formula & case & method & remark & net spin polarization N↑ − N↓ in charge state +2 [μ_B] & C–C bond length, the shortest bond of the C atom, in charge state +2 [Å] & net atomic charge on the C atom from IAO population analysis, charge state +2 [e] \\
\hline
interstitial C near the interfaces of SiO$_2$ on 4H-SiC(0001) and (000-1) & 0.9 Å into the amorphous SiO2 from interface 1, the Si face, (0001), of 4H-SiC against SiO2, bonded to 1 C + 1 O + 1 Si at charge +2, bonded to 1 C + 2 Si at charge -2 & HSE06 hybrid DFT & one site in one model; the defect moves or rebonds away from this site & 0.00 & 1.349 & -0.05 \\